orthorhombic Mo₂SSe₃ [Imm2, #44] | r²SCAN+D3(BJ) | largest S–ligand distance in the first coordination shell: 2.416 Å
orthorhombic Ge₂SSe [Pmc2₁, #26] | rev-vdW-DF2 | largest S–ligand distance in the first coordination shell: 2.492 Å
Cd6TeS3Se2 [Cm], -0.5% biaxial strain in the (001) plane | r²SCAN | largest S–ligand distance in the first coordination shell: 2.585 Å | (001) out-of-plane strain: 0.611 %
orthorhombic CaFeOS [Cmc2₁, #36], at 8 GPa | GGA-PBE | largest S–ligand distance in the first coordination shell: 2.260 Å | relative change in volume ΔV/V0: -9.313 %
monoclinic Sn₄S₂TeSe [Pm, #6], -2.4% biaxial strain in the (001) plane | rVV10 | largest S–ligand distance in the first coordination shell: 2.713 Å | (001) out-of-plane strain: 1.387 %
Sn2SSe [Pmn21], +3% biaxial strain in the (010) plane | rev-vdW-DF2 | largest S–ligand distance in the first coordination shell: 2.730 Å | (010) out-of-plane strain: -1.696 %
monoclinic HfSSe [P2/m, #10], +0.5% uniaxial strain along [001] | PBE+D3(BJ) | largest S–ligand distance in the first coordination shell: 2.544 Å | average Poisson strain: -0.084 %
monoclinic TiSnS₂Se₂ [C2/m, #12], +2% uniaxial strain along [010] | PBE+D3(BJ) | largest S–ligand distance in the first coordination shell: 2.620 Å | average Poisson strain: -0.707 %
monoclinic NbWS₄ [Cm, #8], +2% biaxial strain in the (100) plane | r²SCAN+D3(BJ) | largest S–ligand distance in the first coordination shell: 2.495 Å | (100) out-of-plane strain: -0.580 %
monoclinic silicon(IV) sulfide (SiS₂) [P2₁/c, #14], +0.5% biaxial strain in the (100) plane | PBE+D3(BJ) | largest S–ligand distance in the first coordination shell: 2.148 Å | (100) out-of-plane strain: -0.209 %
monoclinic Pb₆S₅Se [C2/m, #12], +1.5% biaxial strain in the (100) plane | GGA-PBEsol | largest S–ligand distance in the first coordination shell: 3.013 Å | (100) out-of-plane strain: -1.129 %
orthorhombic NbW₂MoS₈ [Pmm2, #25], +3% biaxial strain in the (010) plane | r²SCAN+D3(BJ) | largest S–ligand distance in the first coordination shell: 2.474 Å | (010) out-of-plane strain: -0.874 %
CuZnS2 [Pmc21], -0.75% uniaxial strain along [100] | GGA-PBE | largest S–ligand distance in the first coordination shell: 2.350 Å | average Poisson strain: 0.259 %
monoclinic LiCo₂S₂O₂ [Cm, #8], +0.8% biaxial strain in the (001) plane | GGA-PBEsol | largest S–ligand distance in the first coordination shell: 2.408 Å | (001) out-of-plane strain: -0.860 %
orthorhombic Cd₇S₃Se₂Te₂ [Imm2, #44] | GGA-PBE | largest S–ligand distance in the first coordination shell: 2.616 Å
monoclinic Pb₂SSe [C2/m, #12], +2% biaxial strain in the (001) plane | r²SCAN | largest S–ligand distance in the first coordination shell: 3.049 Å | (001) out-of-plane strain: -1.443 %
orthorhombic Mo₃WS₈ [Imm2, #44] | PBE+D3(BJ) | largest S–ligand distance in the first coordination shell: 2.406 Å
monoclinic Mo₄SSe₇ [Pm, #6], -3% biaxial strain in the (001) plane | r²SCAN+D3(BJ) | largest S–ligand distance in the first coordination shell: 2.390 Å | (001) out-of-plane strain: 1.369 %
AgGaSeS [I212121], -3% biaxial strain in the (001) plane | r²SCAN | largest S–ligand distance in the first coordination shell: 2.502 Å | (001) out-of-plane strain: 4.347 %
Na6AsPS4Se4 [P1] | GGA-PBEsol | largest S–ligand distance in the first coordination shell: 2.199 Å
monoclinic Pb₂Sn₄SSe₅ [Cm, #8], -0.5% uniaxial strain along [001] | r²SCAN | largest S–ligand distance in the first coordination shell: 3.205 Å | average Poisson strain: 0.112 %
triclinic Pd₃PtSe₄S₄ [P1̄, #2] | GGA-PBEsol | largest S–ligand distance in the first coordination shell: 2.358 Å
monoclinic As₄SeS [Pc, #7], at 3 GPa | r²SCAN+D3(BJ) | largest S–ligand distance in the first coordination shell: 2.179 Å | relative change in volume ΔV/V0: -8.716 %
orthorhombic PbAs₂S₄ [Pnma, #62], -0.75% biaxial strain in the (010) plane | GGA-PBE | largest S–ligand distance in the first coordination shell: 2.525 Å | (010) out-of-plane strain: 0.202 %
triclinic MnReS₄ [P1̄, #2] | PBE+D3(BJ) | largest S–ligand distance in the first coordination shell: 2.476 Å
Zn7SSe6 [Imm2] | GGA-PBEsol | largest S–ligand distance in the first coordination shell: 2.360 Å
orthorhombic Ce₂SnS₅ [Pbam, #55] | LDA | largest S–ligand distance in the first coordination shell: 2.757 Å
monoclinic Zn₈S₇Se [Pm, #6], -1.5% uniaxial strain along [010] | GGA-PBE | largest S–ligand distance in the first coordination shell: 2.379 Å | average Poisson strain: 0.420 %
orthorhombic Ti₂NbVS₈ [Pmmm, #47] | GGA-PBE | largest S–ligand distance in the first coordination shell: 2.546 Å
Ge3SSeTe [Cm], +1.6% uniaxial strain along [001] | GGA-PBE | largest S–ligand distance in the first coordination shell: 2.551 Å | average Poisson strain: -0.315 %
beta-tin(II) sulfide [Cmcm, #63], +1.2% uniaxial strain along [001] | rev-vdW-DF2 | largest S–ligand distance in the first coordination shell: 2.916 Å | average Poisson strain: -0.348 %
orthorhombic lithium indium sulfide | GGA-PBE | largest S–ligand distance in the first coordination shell: 2.502 Å